| compound | case | functional | remark | open-circuit LA velocity along c, v_L^D [km s⁻¹] |
|---|---|---|---|---|
| wz-Al₀.₇₅Sc₀.₂₅N with a cation-site Ga concentration of 16.7% | (0001) epitaxial film, -3% biaxial strain, alloy modeled by one Al₂₈Sc₁₂Ga₈N₄₈ SQS | r²SCAN+rVV10 | not checked against measurements | 9.44 |
| Zn and Si co-doped wurtzite GaN (16.7% and 16.7% of cation sites, respectively) | cell and ions relaxed to zero stress, single Ga₃₂Zn₈Si₈N₄₈ SQS cell | DFT (r2SCAN) | not checked against measurements | 8.31 |
| wurtzite GaN:Be (18.8% of cation sites) with compensating N vacancies (6.25% of N sites) | cell and ions relaxed to zero stress, single Ga₃₉Be₉N₄₅ SQS cell | DFT (r2SCAN) | not checked against measurements | 8.06 |
| zirconium-doped wurtzite Al₀.₇₅Sc₀.₂₅N (6.25% of the cation sites) with 2.08% compensating cation vacancies | cell and ions relaxed to zero stress, single Al₃₂Sc₁₂Zr₃N₄₈ SQS cell | r²SCAN+rVV10 | - | 8.79 |
| Li and Nb co-doped wurtzite GaN (8.33% and 8.33% of cation sites, respectively) | cell and ions relaxed to zero stress, single Ga₄₀Li₄Nb₄N₄₈ SQS cell | DFT (r2SCAN) | not checked against measurements | 7.13 |
| Zn and Si co-doped wurtzite Al₀.₆₇Sc₀.₃₃N (8.33% and 8.33% of cation sites, respectively) | cell and ions relaxed to zero stress, single Al₂₄Sc₁₆Si₄Zn₄N₄₈ SQS cell | hybrid DFT (HSE06) | - | 8.45 |
| scandium-doped wurtzite AlN (50% of cation sites) with dopants filling consecutive basal planes in turn | Al₂₄Sc₂₄N₄₈ periodic cell, no epitaxial constraint, relaxed lattice | hybrid DFT (HSE06) | - | 8.69 |
| wz-ZnO with a cation-site Sr concentration of 8.33% | cell and ions relaxed to zero stress, single Zn₄₄Sr₄O₄₈ SQS cell | hybrid DFT (HSE06) | not checked against measurements | 6.12 |
| Ca and Si co-doped wurtzite AlN (16.7% and 16.7% of cation sites, respectively) | (0001) epitaxial film, -2% biaxial strain, alloy modeled by one Al₃₂Ca₈Si₈N₄₈ SQS | r²SCAN+rVV10 | not checked against measurements | 10.00 |
| wz-Al₀.₆₇Sc₀.₃₃N with a cation-site Y concentration of 16.7% | (0001) epitaxial film, +2% biaxial strain, alloy modeled by one Al₂₄Sc₁₆Y₈N₄₈ SQS | DFT (PBEsol) | not checked against measurements | 7.44 |
| tin-doped wurtzite ZnO (4.17% of the cation sites) with 4.17% compensating cation vacancies | cell and ions relaxed to zero stress, single Zn₄₄Sn₂O₄₈ SQS cell | DFT-LDA | not checked against measurements; the gap is narrow, which makes responses unsure | 5.95 |
| Mg and Zr co-doped wurtzite AlN (25% and 25% of cation sites, respectively) | cell and ions relaxed to zero stress, single Al₂₄Mg₁₂Zr₁₂N₄₈ SQS cell | DFT (PBEsol) | - | 7.48 |
| zirconium-doped wurtzite Al₀.₇₅Sc₀.₂₅N (6.25% of the cation sites) with 2.08% compensating cation vacancies | (0001) epitaxial film, 0% biaxial strain, alloy modeled by one Al₃₂Sc₁₂Zr₃N₄₈ SQS | DFT (PBEsol) | not checked against measurements | 8.42 |
| wz-Ga₀.₇₅Sc₀.₂₅N with a cation-site La concentration of 12.5% | cell and ions relaxed to zero stress, single Ga₃₀Sc₁₂La₆N₄₈ SQS cell | hybrid DFT (HSE06) | not checked against measurements | 6.57 |
| wurtzite AlN with Ca on 16.7% of the cation sites and Hf on 16.7% of the cation sites | stress-free, one quasi-random Al32Ca8Hf8N48 cell | DFT (r2SCAN) | - | 7.26 |
| wurtzite AlN with Gd on 16.7% of the cation sites | (0001) film at +2% biaxial strain, one quasi-random Al40Gd8N48 cell | r²SCAN+rVV10 | not checked against measurements | 8.32 |